First-principles data

tetragonal CoPdAs (space group P4/nmm, #129); r²SCAN; mean atomic volume 14 A^3/atom
Y2PdAuGa4 (space group Amm2); r²SCAN; mean atomic volume 19 A^3/atom
orthorhombic Al2SnSe4 (space group Cccm, #66); r2SCAN+rVV10; mean atomic volume 25 A^3/atom
orthorhombic EuMnH5 (space group Pnma, #62); r²SCAN; mean atomic volume 9 A^3/atom
monoclinic Sr6P3S (space group P21/c, #14); r2SCAN+rVV10; mean atomic volume 32 A^3/atom
tetragonal TiNbRhAu (space group P4mm, #99); r²SCAN; mean atomic volume 16 A^3/atom
monoclinic YPd3Au9 (space group C2/m, #12); r²SCAN; mean atomic volume 18 A^3/atom
rhombohedral CuZnSeS (space group R3m, #160); r²SCAN; mean atomic volume 20 A^3/atom